formula  symmetry  case  method  remark  result
Al(111) (clean surface)  -  surface Al atom (bonded to 9 Al, and to C of the adsorbate; 0.1 Å above the adsorbate-free surface's top heavy atom) beside intact adsorbed CO, surface coverage 0.91 nm⁻²  PBEsol ΔSCF on r²SCAN+rVV10 geometries  its lab check passed, but had no case like this  core-level Al 2p3/2 binding energy (from the Fermi level, calibrated to one measured line) 72.89 eV; core-level Al 2p3/2 binding-energy shift (relative to the substrate's own line) 0.24 eV
SiMe3F adsorbed on Si(100)-(2×1), with one OH and one H on each dimer, and every OH on the same side of the row  -  adsorbed as the whole molecule, 0.85 per square nanometre  ωB97M-V//r²SCAN+rVV10  not checked against measurements  adsorption energy (negative if bound) -0.47 eV
gaseous Al(N(CH3)2)F2  -  -  ωB97X-D3(BJ)  -  dipole moment 2.44 D
hydroxylated α-cristobalite SiO2(101) with 4.9 single silanols per nm²  -  reaction O-H* + Ir(MeCp)(chd) → O-Ir(chd)* + MeCpH (first ligand exchange; chd = 1,3-cyclohexadiene), in-plane supercell area 1.63 nm²  rev-vdW-DF2//r²SCAN+rVV10  r2SCAN+rVV10 missed its lab check on barriers  activation barrier (from the adsorbed state) 1.41 eV; transition-state energy (relative to the separated reactants) 0.62 eV; reverse barrier (from the adsorbed products) 0.57 eV; overall barrier (largest rise from any state to a later one, desorption included) 2.21 eV
hydroxylated wurtzite ZnO(0001), OH_br density = 5.6 nm⁻² (br = bridging)  -  reaction O-GaEt2* + H2O → O-GaEt(OH)* + C2H6 (co-reactant's ligand exchange; following O-H* + GaEt3 → O-GaEt2* + C2H6; the grafted Ga is bonded to one O and one OH of the surface), in-plane supercell area 1.08 nm²  r²SCAN+rVV10  the polar slab has an unscreened field; the saddle covers only a later part of the step  lower bound on the transition state's imaginary frequency 1069 cm-1
ZrB2  P6/mmm  Al migration by the interstitial mechanism  PBEsol on r²SCAN geometries  not checked against measurements; a lower path may be missing  migration barrier (in all three dimensions) 3.87 eV; migration barrier as a true interstitial, never resting on a host atom's site 0.34 eV
outward oxygen transport at the WSi2(112) surface (tetragonal phase, Si termination)  -  O coverage 1.2 nm⁻², lowest-energy subsurface site (depth ≤ 2.15 Å) → lowest-energy adsorption site  BEEF-vdW + harmonic transition-state theory on rescaled rev-vdW-DF2 geometries and vibrations  not checked against measurements; a host atom moved far off its site; almost no barrier, so only a formal rate  log10 of the rate constant in s⁻¹ (200 °C) 12.9; log10 of the rate constant in s⁻¹ (300 °C) 12.9; log10 of the rate constant in s⁻¹ (400 °C) 12.9
fluorine impurity at the (10-11)[1-210] symmetric tilt boundary in hexagonal close-packed ruthenium  -  solute concentration at the boundary of 1 atom/0.66 nm²  DFT-r2SCAN  only its sign was checked against measurements  Rice-Wang change in the work of separation per solute atom (negative if embrittling) (solute at its most stable site on either fracture surface) -4.48 eV; change in the work of separation per area (solute at its most stable site on either fracture surface) -1.09 J/m²
cubic In2O3  -  Ag_i  DD-RSH-CAM + a hydrogenic model with r²SCAN's band mass  a lower state may be missing; less sure for a partly filled d or f shell; the host's gap may be too wide; this method missed its lab check  transition level above valence band (+1/0) 3.65 eV; transition level below conduction band (+1/0) 0.03 eV
a-InGaZnO (In:Ga:Zn = 4:2:3)  -  In atom (bonded to 5 O; to 6 O without the defect; 2.30 Å from the defect) at an O vacancy holding one H (charge +1; as H on metal; the missing O was bonded to 2 In and 1 Ga; nearest metals Ga at 1.7 Å, In at 2.2 Å, In at 2.3 Å, Zn at 2.7 Å and Zn at 3.5 Å)  DFT-r2SCAN  such values missed their lab check, which had only other elements; a learned potential made the glass  quadrupole coupling C_Q of ¹¹⁵In 217 MHz; field-gradient asymmetry η 0.26
perovskite polymorph of BaZrO3  -  (111) epilayer with -2% biaxial strain, sp. gr. P-1, pseudocubic a ≤ b ≤ c  PBEsol on r²SCAN+rVV10 geometries  not checked against measurements; its symmetry isn't settled  mean Born effective charge of Ba along a 2.73 e; mean Born effective charge of Ba along b 2.75 e; mean Born effective charge of Ba along c 2.76 e; mean Born effective charge of Zr along a 6.10 e; mean Born effective charge of Zr along b 6.11 e; mean Born effective charge of Zr along c 6.11 e
layered hexagonal AlN alloyed with Er (25% of the cation sublattice), flat layers imposed  -  zero stress, one Al36Er12N48 special quasirandom structure (SQS)  DFT (LDA)  not checked against measurements  lattice constant a 3.428 Å; lattice constant c 4.384 Å
gas-phase dissociative ionization e⁻ + tBuOH → tBu⁺ + OH + 2 e⁻  -  parent molecule: tert-butanol  B2GP-PLYP-D3(BJ)//ωB97X-D3(BJ)  this method's mean absolute error is over its lab check's limit  thermochemical threshold energy at 0 K 10.65 eV
insertion reaction Nb(CH3)3Cl2 + SiH2 → Nb(SiH2Cl)(CH3)3Cl in the gas phase  -  -  ωB97X-D3(BJ)  the bond is only partly broken in the product  Hirshfeld charge on the Nb in the product 0.65 e; Hirshfeld charge on the Si in the product 0.18 e
Si4O5N2 (amorphous)  -  one N2 molecule, in the bottleneck ring (6 Si, 3 N, 3 O) of one supercell, centered 1.89 Å from the nearest atom of the undistorted network, nearest contact 2.50 Å (N···O)  transition-state theory on r²SCAN+rVV10  not checked against measurements; a learned potential made the glass; uncertain by an order of magnitude or more; a real film may be far more permeable  log10 of the permeability in mol/(m s Pa) (that cell's, dilute gas, 25 °C) -40.2; log10 of the permeability in mol/(m s Pa) (that cell's, dilute gas, 200 °C) -30.9; log10 of the permeability in mol/(m s Pa) (that cell's, dilute gas, 400 °C) -26.2; log10 of the permeability in mol/(m s Pa) (that cell's, dilute gas, 900 °C) -21.3
fifth intermediate in the aqueous cleavage of the Si-N bond of Si(NH2)(OH)2-NH2 (a cluster model of silicon nitride) by OH⁻  -  3 further explicit waters, etchant at 1 mol/L, associative path; at this point: adduct  ωB97M-V/SMD//B3LYP-D4  -  Si-N Wiberg bond order (bond to the leaving group) 0.33; intrinsic atomic orbital charge on the central Si 1.77 e; intrinsic atomic orbital charge on the leaving N -0.77 e
surface decomposition of SiFI3* to SiI3* + F* on the Si termination of CoSi2(111)  -  -  RPBE//rev-vdW-DF2  a lower path, on which other bonds change too, may exist; only an estimate, as no saddle converged; further bonds break past the saddle; the reactant is unbound in this method, so this means little  activation barrier from the adsorbed reactant 1.37 eV
low-density amorphous InGaZnO4 (5.53 g/cm³)  -  O atom (bonded to 1 Ga and 2 Zn; 2.94 Å from the defect) at an O vacancy holding one H (charge -1; as H on metal; the missing O was bonded to 2 In and 1 Ga; nearest metals Ga at 2.0 Å, In at 2.6 Å, In at 2.9 Å, Ga at 2.9 Å and Zn at 3.3 Å)  LAK on r²SCAN geometries  such values missed their lab check; a learned potential made the glass; metals trap two of the electrons, and in HSE06 such forms are almost never as stable as charge +1; the sign means little, as η is near 1  quadrupole coupling C_Q of ¹⁷O -3.40 MHz
amorphous TiO2 with 4.1 OH per nm²  -  reaction MoCl5 → MoCl4* + Cl* at a full inhibitor layer of trimethoxy(propyl)silane (bound by Si(nPr)(OMe)3 + H* → SiC5H13O2* + CH4O; 2.0 per nm²), 1.46 nm² cell, gas at 10 Pa  transition-state theory on optB88-vdW//r²SCAN+rVV10  not checked against measurements; from a constrained structure, not a true saddle; one patch of a glass that a learned potential made; the product can fall back, so it assumes a further step that takes 1 s; the true top may be higher; with estimated vibrations  log10 of the net rate per site in s⁻¹, ignoring competing reactions (250 °C) 0.2; log10 of the net rate per site in s⁻¹, ignoring competing reactions (400 °C) -3.0; log10 of the net rate per site in s⁻¹, ignoring competing reactions (550 °C) -5.0
gas-phase reaction SiMe3Et → SiMe2Et + Me  -  -  a collision-limit estimate on r²SCAN-D4//PBE0-D3(BJ)  not checked against measurements  log10 of an upper bound on the high-pressure rate constant in s⁻¹ (200 °C) -20.3; log10 of an upper bound on the high-pressure rate constant in s⁻¹ (300 °C) -13.5; log10 of an upper bound on the high-pressure rate constant in s⁻¹ (400 °C) -8.7
otherwise bare Al0.25Ga0.75N(10-10)  -  reaction H* + H* → H2(g) (recombinative desorption) at two bonded surface atoms (Ga-H and N-H), in-plane supercell area 1.29 nm²  rev-vdW-DF2//r²SCAN+rVV10  not checked against measurements; one random arrangement of the alloy  reaction energy (to the separated products) 1.79 eV; reaction energy (to the adsorbed products, before desorption) 1.67 eV; desorption energy of the gaseous product 0.11 eV
substrate-free HfO2 film 12 cation layers thick, cut parallel to the (100) plane of the tetragonal P42/nmc crystal  -  pristine surface, indexed using lattice parameters 3.6, 3.6 and 5.2 Å  LDA on r²SCAN+rVV10 geometries  not checked against measurements  energy of the crystal that it was cut from relative to the bulk monoclinic (P21/c) phase 114.6 meV per cation
a-InGaZnO (In:Ga:Zn = 1:2:1)  -  Ga atom (bonded to 4 O at 1.84 to 1.85 Å), defect-free quenched configuration #1  DFT-r2SCAN  such values missed their lab check; a learned potential made the glass  quadrupole coupling C_Q of ⁷¹Ga 10.8 MHz; field-gradient asymmetry η 0.65
amorphous indium gallium zinc oxide with In:Ga:Zn = 5:1:3  -  -  HISS  a learned potential made the glass; larger cells give narrower gaps  calculated gap with tail states 3.05 eV